crystal; symmetry; case; theory; remark; result
amorphous indium gallium zinc oxide with an atomic ratio of In:Ga:Zn = 4:2:3; -; "In atom (bonded to 6 O; 3.28 Å from the defect) at interstitial H (charge -1; as a hydroxyl; nearest metals In at 2.4 Å, In at 2.5 Å, Ga at 2.9 Å, Ga at 2.9 Å and In at 3.1 Å)"; r2SCAN; "such values missed their lab check, which had only other elements; a learned potential made the glass; it may ionize in a larger cell; metals trap two of the electrons, and in HSE06 such forms are almost never as stable as charge +1; includes a lasting rearrangement of the glass"; "¹¹⁵In quadrupole coupling C_Q (eQV_zz/h) 199 MHz; electric field gradient asymmetry parameter 0.82"
Pca21-phase ZrO2 doped with 3.12% Al and 3.12% Ga (cation-site basis) and containing 1.56% compensating O vacancies (O-site basis); -; stress-free, one quasi-random Zr30AlGaO63 cell, uniform polarization reversal with oxygen crossing the cation planes, through Pbcm; PBEsol; "the same calculation in r2SCAN+rVV10 missed its lab check; real films switch at far lower fields"; "forward-switching intrinsic E_c, from the steepest gradient of the energy–polarization path 15.1 MV/cm; backward intrinsic coercive field (maximum-slope estimate from the switching path) 13.1 MV/cm"
bond scission of adsorbed CH3C(C)CHC(CH)CH3 that gives CH3C(CH)CHC(C)CH2* and H* on ruthenium (10-15); -; -; harmonic transition-state theory on rev-vdW-DF2; this method missed its lab check on barriers; "log10 of the rate constant of the forward reaction in s⁻¹ at 200 °C 12.6; log10 of the rate constant of the forward reaction in s⁻¹ at 300 °C 12.7; log10 of the rate constant of the forward reaction in s⁻¹ at 400 °C 12.7; log10 of the backward rate constant in site⁻¹ s⁻¹ at 300 °C and unit coverages 9.7"
beta-Si3N4; -; Si-site Rh, net spin 3 μB at charge -2 and 2 μB at charge -3, in a metastable form at charge -3; DD-r2SCAN; one charge is never the lowest (negative U); "(-2/-3) CTL above the VBM 5.63 eV; (-2/-3) CTL below the CBM 1.32 eV"
(30-34) twin boundary of WC-structured MoP; -; -; r2SCAN; not checked against measurements; "work of separation W_sep to relaxed, clean crystal surfaces 3.18 J/m²; work of cohesion of the perfect crystal across the grain-boundary planes 4.67 J/m²"
O-site F dopant in amorphous InGaZnO (In/Ga/Zn = 2/1/1); -; at an O site originally bonded to Zn at 1.98 Å, In at 2.07 Å, In at 2.15 Å, In at 2.28 Å, Fermi level at the conduction band minimum, against ½F2 and ½O2; DD-PBE0; "a learned potential made the glass; not checked against measurements; one site in one model"; "formation energy in charge state +1 -0.90 eV; formation energy in charge state -1 -0.59 eV"
beta-Ga2O3; C2/m; interstitial Ga, net spin 1 μB at charge +2 and 0 μB at charge +1; DD-r2SCAN; "one charge is never the lowest (negative U); the host also self-traps holes; such values missed their lab check"; full width at half maximum of the emission band at 0 K for hole capture at charge +1 0.58 eV
Mo(N(CH3)2)(NH2) adsorbed on Mo/N-terminated β-Mo2N(001); -; -; rev-vdW-DF2; this method missed its lab check; E_form using solid Mo and CH4, NH3 and H2 gases as references 0.34 eV
O vacancy near an interface of the HfO2/SiO2/Si(001) stack; -; 0.1 Å into the amorphous SiO2 from interface 2, the first interface of SiO2 with HfO2, at a site bonded to 2 Hf + 1 Si; HSE06; one site in one model; "total spin magnetisation in charge state 0 0.00 μB; d_min(Si-Hf) across the vacancy, q = 0 2.93 angstrom"
cubic Ni3Si; Pm-3m; F in an interstitial position, most stable site, F next to 1 Si and 3 Ni, F taken from F2 gas; r2SCAN; not checked against measurements; "dissolution energy neglecting zero-point vibrations 1.72 eV; dissolution energy including zero-point vibrational energy 1.77 eV"
isolated In atom on free-standing monolayer 1H-MoS2 containing a tilt grain boundary of misorientation angle 21.8° made of 5- and 7-membered rings with Mo-Mo homoelemental bonds; -; -; rev-vdW-DF2 on r2SCAN+rVV10 geometries; not checked against measurements; activation energy for penetration of the sheet from the site where it lands 3.24 eV
the reaction WO(OH)* → WO* + OH* on W(110); -; -; optB88-vdW//rev-vdW-DF2; the same calculation in rev-vdW-DF2 missed its lab check; reaction barrier measured from the adsorbed reactant 1.10 eV